Simulation summary

SiO2 on Si0.75Ge0.25(001) strained to Si, Si atom (bonded to 2 Si at 2.34 to 2.35 Å and 1 Ge at 2.39 Å; 0.0 Å from the defect's centre; 0.7 Å into the Si0.75Ge0.25 from the interface) at a Si dangling bond (backed by two Si and one Ge, a model of the Pb1 centre) (charge -1; 0.7 Å into the Si0.75Ge0.25 from the interface) in a stack by HSE06 ΔSCF (remark: atoms' shifts narrowly missed their lab check; one small model of the interface; the alloy is an ordered stand-in; the frozen core made Si's shifts 12% too large in test molecules) => Si 2p binding energy minus its average over interior sites of the Si₀.₇₅Ge₀.₂₅ without the defect -1.63 eV
HfO₂/SiO₂/strained-Si₀.₇₅Ge₀.₂₅(001) stack (Si in-plane lattice parameter), Si atom (bonded to 3 Si at 2.32 to 2.38 Å and 1 Ge at 2.41 Å; 1.8 Å into the Si0.75Ge0.25 from the Si0.75Ge0.25/SiO2 interface at the channel's lower face) in a stack by PBEsol ΔSCF on HSE06 geometries (remark: atoms' shifts narrowly missed their lab check; one small model of the interface; the alloy is an ordered stand-in; the frozen core made Si's shifts 12% too large in test molecules) => ΔEB(Si 2p) referenced to the average line position inside the Si₀.₇₅Ge₀.₂₅ -0.17 eV, initial-state Si 2p CLS (vs. Si₀.₇₅Ge₀.₂₅ interior average) -0.27 eV, final-state part of the Si 2p CLS (vs. Si₀.₇₅Ge₀.₂₅ interior mean) 0.10 eV
nitrided SiO2 on 4H-SiC(11-20), Si atom (bonded to 4 C at 1.86 to 1.95 Å; 2.2 Å into the 4H-SiC from the interface) in a stack by r2SCAN ΔSCF on HSE06 geometries (remark: atoms' shifts narrowly missed their lab check; one small model of the interface; the frozen core made Si's shifts 12% too large in test molecules) => Si 2p XPS peak shift toward higher binding energy from the average position inside the 4H-SiC 0.10 eV
Al-doped HfO2/SiO2 on Si(001), Si atom (bonded to 4 O at 1.57 to 1.69 Å; 1.2 Å into the amorphous SiO2 from the SiO2/HfO2 interface nearest the channel's lower face) in a stack by PBEsol ΔSCF on HSE06 geometries (remark: atoms' shifts narrowly missed their lab check; one small model of the interface; the frozen core made Si's shifts 12% too large in test molecules; includes this model's interface dipole) => core-level shift (CLS) of Si 2p from its mean binding energy at interior sites of the silicon layer 3.59 eV, Si 2p binding energy shift without final-state screening, measured from the average line inside the silicon 1.57 eV, final-state screening component of the Si 2p XPS shift from the mean line in the bulk-like region of the Si 2.02 eV
SiO2 on Si(001) (model 3), Si atom (bonded to 3 Si at 2.34 to 2.35 Å; 0.0 Å from the defect's centre; 0.7 Å into the Si from the interface) at a Si dangling bond (backed by three Si, a model of the Pb1 centre) (charge -1; 0.7 Å into the Si from the interface) in a stack by PBEsol ΔSCF on HSE06 geometries (remark: atoms' shifts narrowly missed their lab check; one small model of the interface; the frozen core made Si's shifts 12% too large in test molecules) => Si 2p chemical shift relative to the same atom in the absence of the defect -1.39 eV, Si 2p initial-state shift referenced to the same atom without the defect -1.09 eV, final-state term of ΔEB(Si 2p) relative to the same atom in the defect-free model -0.30 eV
amorphous HfO2 on amorphous SiO2, Si atom (bonded to 1 H at 1.46 Å and 3 O at 1.61 to 1.65 Å; bonded to the added H; 1.8 Å into the amorphous SiO2 from the interface) at interstitial H (charge -1; 3.0 Å into the amorphous SiO2 from the interface) in a stack by r2SCAN ΔSCF on HSE06 geometries (remark: atoms' shifts narrowly missed their lab check; one small model of the interface; includes a wider rearrangement of the stack; the frozen core made Si's shifts 12% too large in test molecules) => Si 2p binding energy shift relative to the average inside the defect-free amorphous SiO₂ -1.25 eV
4H-carborundum in P6₃mc, no. 186, defect pair of an oxygen atom occupying a carbon lattice site and a carbon-on-silicon antisite defect (O_C–C_Si), 4H polytype, charge 0, on the Si site with 4 C at 1.88 to 1.89 Å and the C site with 4 Si at 1.88 to 1.90 Å, atom: Si with 1 O at 1.83 Å and 3 C at 1.85 to 1.86 Å, 1.8 Å from the defect by HSE06 ΔSCF on r2SCAN geometries (remark: such values missed their lab check; the frozen core may make Si's shifts 10 to 20% too large) => Si 2p BE shift referenced to the same crystallographic site in the pristine host 1.09 eV, Si 2p core-level binding energy shift relative to the average over Si sites in the perfect crystal 1.11 eV
elemental silicon, defect pair of a substitutional germanium dopant and a substitutional germanium dopant (Ge_Si–Ge_Si), charge 0, atom: Si with 3 Si at 2.35 Å and 1 Ge at 2.39 Å, 2.4 Å from the defect by PBEsol ΔSCF on r2SCAN geometries (remark: such values missed their lab check; one k-point can split like atoms by about 0.3 eV; the frozen core may make Si's shifts 10 to 20% too large) => Si 2p XPS chemical shift relative to the defect-free host 0.01 eV